Calculated properties

non-crystalline InGaZnO4, O atom (bonded to 1 In and 3 Zn; 3.23 Å from the defect) at an O vacancy holding one H (charge -1; as H on metal; the missing O was bonded to 1 In and 2 Ga; nearest metals Ga at 1.5 Å, Zn at 1.6 Å, Zn at 2.3 Å, Ga at 2.5 Å and Ga at 3.0 Å) by r²SCAN (remark: such values missed their lab check; a learned potential made the glass; metals trap two of the electrons, and in HSE06 such forms are almost never as stable as charge +1) → ¹⁷O C_Q -1.75 MHz, EFG asymmetry parameter η 0.65
CsCl-type ScCu by PBEsol + Boltzmann transport with electron-phonon scattering (remark: the same calculation in r2SCAN missed its lab check) → ρ_ph(295 K) 21.2 uOhm cm, electron mean free path λ at 295 K, from the ρλ product and the phonon-limited resistivity 4.49 nm
complex stacking fault on (1 1 1) with displacement vector 1/6[1 1 -2] in L12 Al3Li by LAK + Landauer transport (remark: the same calculation in r2SCAN missed its lab check on pure metals' clean boundaries) → Sharvin-corrected specific resistance 0.341 fΩ m², mean probability of electron backscattering at the interface 23.1 %, area-normalized Landauer conductance 0.6767 ×10¹⁵ S/m²
InP (space group F-43m), ordered alloy with Ga on 1 of 4 In sites, neutral In3GaP4 cell of symmetry P-43m, in shear on (111) along [11-2], other stresses relaxed by r²SCAN (remark: on a k-mesh that may miss the band edges) → calculated energy gap between the highest occupied and lowest unoccupied states at 38.5% shear strain (vanishing if the guest species supplies carriers) 0.00 eV, calculated energy gap between the highest occupied and lowest unoccupied states at 42% shear strain (vanishing if the guest species supplies carriers) 0.00 eV, calculated energy gap between the highest occupied and lowest unoccupied states at 45.5% shear strain (vanishing if the guest species supplies carriers) 0.00 eV
[RuOF4(HF)](aq), distorted octahedral, triplet by ωB97M-V/SMD//B3LYP-D4 with no outer waters → q_IAO(Ru) 2.12 e, average intrinsic atomic orbital (IAO) charge per F ligand -0.49 e, q_IAO(HF ligand) 0.07 e, IAO charge q(O) of the oxo group -0.21 e, q_IAO(most positive H) 0.530 e, N_α − N_β on Ru 1.34
single Co atom on freestanding 1T-TiS2 monolayer with two S vacancies at nearest sites on opposite faces, where it lands by r2SCAN+rVV10 (remark: this method missed its lab check) → vertical distance from the sheet midplane 1.47 angstrom
pair of neutral Si and Cr atoms in vacuum, lowest electronic state found, spin-unrestricted by scalar-relativistic MP2 (remark: less sure, as one determinant describes the pair poorly; unlike r2SCAN's) → net number of unpaired spins at a separation of 0.7 Å 2
AlN(0001) with a mixed 3:1 NH2:NH3 termination, one group on every top Al atom, reaction N-H* + Mo(NtBu)2(NMe2)2 → N-Mo(NtBu)2(NMe2)* + HNMe2 (Mo(NtBu)2(NMe2)2 = bis(tert-butylimido)bis(dimethylamido)molybdenum), 1.00 nm² cell, gas at 10 Pa by transition-state theory on HSE06-D3(BJ)//r2SCAN+rVV10 (remark: r2SCAN+rVV10 missed its lab check on sticking probabilities; a lower path may exist; the polar slab has an unscreened field) → log10 of the reaction probability per surface collision at 250 °C -13.2
SiClI* → SiI* + Cl* step on the Ni-terminated δ-Ni2Si(100) slab (axes b < a < c) by harmonic transition-state theory on r2SCAN+rVV10//rev-vdW-DF2 (remark: the same calculation in rev-vdW-DF2 missed its lab check on barriers; an adsorbate has partly split) → log10 of the forward rate constant in s⁻¹ at 200 °C 4.5, log10 of the forward rate constant in s⁻¹ at 300 °C 5.8, log10 of the forward rate constant in s⁻¹ at 400 °C 6.8
B in place of one Ni atom 0.5 Å below the Ni/Si-terminated NiSi(111) surface, axes b < a < c, B relaxes off the site by rev-vdW-DF2 → B height above the topmost atoms of the clean surface -1.20 angstrom, deviation of the boron atom from the regular lattice position 1.07 angstrom, r(B–nearest Si) 2.08 angstrom, r(B–nearest Ni) 2.14 angstrom, q_Bader(B) -1.26 e, maximum atomic displacement d_max in the host 0.43 angstrom
Ge dangling bond back-bonded to three Ge atoms near the HfO2/Ge(001) interface, 0.6 Å into the Ge from interface 2, the lower (001) face of Ge against HfO2 by r²SCAN (remark: one site in one model; shallow levels aren't counted) → charge state stable for all Fermi levels in the Ge band gap -1 e
0.25 ML O(hcp)/Ru(0001)-(2×2), surface Ru atom (bonded to 9 Ru, and to N of the adsorbate; 1.2 Å below the adsorbate-free surface's top heavy atom; one of 2 alike) beside intact adsorbed 1,3-dimethylimidazol-2-ylidene, coverage 0.99 per nm² by r2SCAN on r2SCAN+rVV10 geometries (remark: a bond of the surface opens) → Ru Bader charge (ground state) 0.13 e, Q_Bader of Ru (final state, incl. core-hole charge) -0.17 e
dissociation of gaseous NbCl4(NCO) into NbCl4 and NCO by ωB97M-V//ωB97X-D3(BJ) (remark: not checked against measurements) → ΔE_diss(0 K) 2.97 eV
β-trisilicon tetranitride, antisite N on the Si sublattice (N_Si), charge -1 by r²SCAN (remark: such values missed their lab check; the frozen core may make Si's shifts 10 to 20% too large) → initial-state Si 2p core-level binding energy shift relative to pristine bulk for an atom 2.8 Å from the defect center (3rd highest value among 3 inequivalent site types at that distance) -0.15 eV, initial-state ΔE_B(Si 2p) w.r.t. perfect crystal (one atom at r = 2.8 Å from defect center, 2nd highest value of 3 site types at this r) 0.00 eV, initial-state Si 2p core-level binding energy shift relative to pristine bulk, averaged over 2 atoms at 2.8 Å from the defect center (highest value among 3 inequivalent site types at that distance) 0.07 eV, initial-state Si 2p core-level binding energy shift relative to the pristine crystal for an atom 3.0 Å from the defect center -1.31 eV, initial-state Si 2p core-level binding energy shift relative to the pristine crystal for an atom 3.1 Å from the defect center -1.35 eV, initial-state Si 2p core-level binding energy shift relative to the pristine crystal for an atom 3.4 Å from the defect center -1.46 eV
P21/c HfO2 with 6.25% of the cations replaced by Sc, charge-balanced by O vacancies at 1.56% site concentration, clamped to the polar phase's (001) plane at -1% biaxial strain, in its own lowest orientation, one quasi-random Hf30Sc2O63 cell by r2SCAN+rVV10 → mean Born effective charge on Sc atoms 3.88 e, mean Born effective charge on Hf atoms 5.11 e, mean Born effective charge on O atoms -2.56 e
the gas-phase addition WOCl4 + BCl3 → W(BCl2O)Cl5 by CCSD(T)//ωB97X-D3(BJ) (remark: not checked against measurements; its basis overbinds saddles with such heavy atoms, so the barrier is probably too low) → enthalpy change at 298 K from the separated reactants to the singlet activated complex of step 1 of 2 46.7 kJ mol⁻¹